Formula & Space group & System & Theory & Remark & Result \\
\hline
Ag₂CuSnSe₄ & I-42m, No. 121 & (100)-oriented surface, 11.4 Å thick film & PBEsol & - & surface energy 0.5 J/m2 \\
Ir₇SbSi₁₀ & Pm, No. 6 & intermediate pair configuration & r2SCAN & doubtful & interaction energy of the pair (negative for attraction) -0.931 eV \\
Ba₃La₃YO₉ & R3, No. 146 & - & PBEsol & - & formation energy -3.2 eV/atom \\
Ta₃B₄ & Immm, No. 71 & Ca(Ta) (7-fold site), 1/15 substitution & r2SCAN & - & substitution energy 2.8 eV \\
TaW6 & I4/mmm & - & r²SCAN+SOC & - & formation energy -0.1 eV/atom \\
Ca₃La₂ & R-3m, No. 166 & - & PBEsol & - & bulk modulus 22 GPa \\
Cd₂SiGeP₄ & I-4, No. 82 & - & r2SCAN & - & hole mass (harmonic mean over directions) 0.270 m_e; shear modulus (Hill average) 41.05 GPa; Young's modulus (Hill average) 104.9 GPa; energy of mixing from CdSiP2 and CdGeP2 in the I-42d structure -0.132 meV/atom; Poisson's ratio (Hill average) 0.278; longitudinal speed of sound in a polycrystal 5.590 km/s \\
Fe2Pd9Bi & P4/mmm & Pt substituting for Pd (site 2 of 4), 1 in 18 & PBEsol & - & density of states within about 0.4 eV of the Fermi level 0.901 states/eV per atom; spin polarisation near the Fermi level -39.88 %; net spin moment of the cell 18.08 μB; largest spin moment on one atom 3.380 μB \\
SrCuMnGe₂ & I-4m2, No. 119 & - & HISS & - & density of states within about 0.2 eV of the Fermi level 0.164 states/eV per atom; spin polarisation near the Fermi level 51.60 %; largest spin moment on one atom 4.143 μB \\
Cd2ZnSeTe2 & Cmc21 & (100) surface, 13.2 Å film & rMS-RPBEl & doubtful: it includes the strain energy of another functional's geometry & surface energy 0.1 J/m2 \\
Zr₅Ge₃ & P6₃/mcm, No. 193 & Hf(Zr) (15-fold site), 1/20 substitution & r²SCAN+D3(BJ)-ATM+SOC & doubtful: it includes the strain energy of another functional's geometry & substitution energy 0.3 eV \\
Mn₄Co₃Ni & Fmm2, No. 42 & - & r2SCAN & - & formation energy 0.3 eV/atom \\
Ge₅Si₉C₂ & Pm, No. 6 & Al(Si) (site 4 of 9), 1/18 substitution & SCAN & doubtful: it includes the strain energy of another functional's geometry & substitution energy 0.8 eV \\
KLiCu₂Cl₄ & I222, No. 23 & - & PBEsol & - & electron effective mass 0.69 m_e \\
Ba₂Au₂SnAs & P-6m2, No. 187 & Va(Ba) (q = 0), 24-atom cell, chemical potentials of the pure elements & PBEsol & - & formation energy 3.8 eV \\
Ni3Ge2 & R-3m & (0001) surface, 12.2 Å film & PET-OMat-S (machine-learned potential) & - & surface energy 1.3 J/m2 \\
uranium dodecaboride & Fm-3m, No. 225 & (001)-oriented surface, 3.7 Å thick film & r2SCAN & - & surface energy 3.9 J/m2 \\
Sc₅Pd₄Al & P4/mmm, No. 123 & (110)-oriented surface, 9.3 Å thick film & r²SCAN+SOC & doubtful: it includes the strain energy of another functional's geometry & surface energy 1.3 J/m2 \\
Pb₂AlNbO₆ & Fm-3m, No. 225 & Sn(Pb), 1/8 substitution & HSE06 & - & computed widest gap near the Fermi level 3.019 eV; computed gap between filled and empty levels 3.019 eV \\
TaRh₃ & R-3m, No. 166 & - & HSE06 & - & computed band gap 0.0 eV \\
Na₂SrSnI₆ & R3, No. 146 & Va(Sr) (q = 0), 40-atom supercell & r2SCAN & - & net spin moment of the cell 2 μB; largest spin moment on one atom 0.149 μB \\
Hf₂TaRu & P4/mmm, No. 123 & Sc(Hf), 1/16 substitution & PBEsol & - & density of states within about 0.4 eV of the Fermi level 0.870 states/eV per atom \\
Ni₃Au₄ & I4/mmm, No. 139 & Ga(Au) (13-fold site), 1/20 substitution & r2SCAN & - & substitution energy -0.6 eV \\
InGaSe₂ & P3m1, No. 156 & nanosheet, number of layers: 3 & r²SCAN+D3(BJ) & - & mean distance to the nearest neighbour 2.555 Å; height between the outermost atoms 21.64 Å; mean spacing of the layers 8.286 Å \\